First-principles data

## gas-phase ion-pair formation e⁻ + SiEtCl3 → SiCl3⁻ + C2H5⁺ + e⁻
CCSD(T)//ωB97X-D3(BJ) results
remark: not checked against measurements
thermochemical threshold energy at 0 K: 9.08 eV

## dissociation of adsorbed Al(C2H5)3 into adsorbed Al(C2H5)2 and C2H5 on the Al-terminated RuAl(100) surface precovered with 14.9 aluminum atoms per nm², cell cross-section 1.07 nm^2
harmonic transition-state theory on optB88-vdW//rev-vdW-DF2 results
remark: the same calculation in rev-vdW-DF2 missed its lab check on clean surfaces' barriers; the layer is metastable; no saddle, as the path falls straight to the products; may be too fast, as any rise to the separated fragments isn't counted
log10 of the reaction probability per collision from the gas (300 °C): 0.0

## bare C54-TiSi2(001), reaction Hf(OiPr)4 → Hf(OiPr)3* + OiPr* (with further changes of bonds; Hf(OiPr)4 = tetraisopropoxohafnium), 1.57 nm² cell, gas at 10 Pa
transition-state theory on rev-vdW-DF2//r2SCAN+rVV10 results
remark: this method missed its lab check on sticking probabilities; a higher saddle may lie on the way; a lower path may exist; includes a rearrangement of the surface; other bonds change too; the product can fall back, so it assumes a further step that takes 1 s; the slab has a lower form
log10 of the net rate per site in s⁻¹, ignoring competing reactions (150 °C): -1.5
log10 of the net rate per site in s⁻¹, ignoring competing reactions (250 °C): -1.0
log10 of the net rate per site in s⁻¹, ignoring competing reactions (350 °C): -0.7
log10 of the net rate per site in s⁻¹, ignoring competing reactions (450 °C): -0.5

## peroxide O-O bond arising from self-trapping of holes (net charge +2) in amorphous In-Ga-Zn-O with [In]:[Ga]:[Zn] = 1:1:2, within a few Å of a VBM O site, initial bonds: O–Zn 1.83 Å, O–Zn 1.91 Å, O–Zn 1.92 Å
DD-PBE0 results
remark: a learned potential made the glass; not checked against measurements, and a related check on crystals missed; one site in one model
transition level below conduction band (+2/0): 2.31 eV
transition level above valence band (+2/0): 1.19 eV

## AsGaIn≡As• defect near the interface of Al2O3 on As-ended In0.5Ga0.5As(001), 1.4 Å into the In0.5Ga0.5As from interface 2, the lower As-terminated (001) face of In0.5Ga0.5As against Al2O3, total charge 0, reaction: among the atoms of As• + HCl, a step that breaks As-H and forms As-H
LC-ωPBE + transition-state theory with a kT/h prefactor results
remark: one path at one site in one model; a more direct path may be much lower; the dangling bond's spin starts on another atom; not checked against measurements
log10 of the zero-point-corrected forward rate per second (at 125 °C): -8.9
log10 of the zero-point-corrected forward rate per second (at 400 °C): 0.3
log10 of the zero-point-corrected reverse rate per second (at 125 °C): -9.0
log10 of the zero-point-corrected reverse rate per second (at 400 °C): 0.2

## fluorinated (-111) facet of m-HfO2 carrying 18.3 F per square nanometre, ligand transfer F* + SiCl4 → Cl* + SiFCl3, which hands Cl to a top Hf atom (originally bonded to 5 F and 3 O; already with 1 Cl in place of as many F), 1.31 nm^2 surface supercell
transition-state theory on HSE06-D3(BJ)//r2SCAN+rVV10 results
remark: r2SCAN+rVV10 missed its lab check on barriers; a higher saddle may lie on the way; the products lie above the transition state; the starting surface has a lower form; the surface is metastable, as it has a lower form
log10 of the rate of crossing the barrier in s⁻¹ (from the gas at 1 Torr, per free site, 150 °C): -8.4
log10 of the rate of crossing the barrier in s⁻¹ (from the gas at 1 Torr, per free site, 250 °C): -6.8
log10 of the rate of crossing the barrier in s⁻¹ (from the gas at 1 Torr, per free site, 350 °C): -5.6
log10 of the rate constant of crossing the barrier in s⁻¹ (from the adsorbed state, 150 °C): -3.9
log10 of the rate constant of crossing the barrier in s⁻¹ (from the adsorbed state, 250 °C): -1.1
log10 of the rate constant of crossing the barrier in s⁻¹ (from the adsorbed state, 350 °C): 0.8

## gaseous Ga(NHMe), name: (methylamido)gallium
ωB97X-D3(BJ) results
Ga-N distance: 1.867 Å

## surface reaction H2(ad) → 2 H(ad) on Mo(110) with coadsorbed cyclopentadienyl at 2.3 nm⁻², cell cross-section 1.75 nm^2
optB88-vdW//rev-vdW-DF2 results
remark: not checked against measurements; an adsorbed state may be short-lived
reaction energy (each species adsorbed separately): -0.90 eV

## cluster of 4 Mo atoms on Ru(0001) precovered with 0.25 ML of O at hcp sites in a (2×2) pattern, lowest-energy structure lying parallel to the surface
r2SCAN+rVV10 results
remark: the slab's magnetism may be an artefact
shortest Mo-Mo distance within the cluster: 2.24 Å
shortest distance to a surface O atom: 2.03 Å
net Bader charge on the cluster: 1.86 e
net Hirshfeld spin moment on the cluster: 1.5 μB
adhesion energy against the free cluster frozen in this shape (positive if bound): 10.69 eV

## zinc blende GaN doped with Ti on 12.5% of cation sites, charge-compensated by cation vacancies on 4.17% of cation sites, zero stress, one Ga40Ti6N48 special quasirandom structure (SQS)
r2SCAN+rVV10 results
remark: not checked against measurements
lattice constant a: 4.504 Å

## BN [F-43m], Sb on B's site, charge +2
PBEsol (partly with r2SCAN force constants) + T-matrix results
remark: not checked against measurements; the defect's scattering is probably a little low; a weak resonance can come from the cell's size; from a small supercell, whose images affect the defect strongly
resonant phonon-scattering frequency: 5.4 THz

## orthorhombic hafnium disilicide (HfSi2) [Cmcm, no. 63], glide by [100] on the (010) slip plane, 1.55 Å gap between the atomic planes sheared past each other, b as the long axis and c as the short axis
PBEsol on r2SCAN geometries results
remark: not checked against measurements
unstable stacking fault energy (relaxed only along the normal): 1982 mJ/m²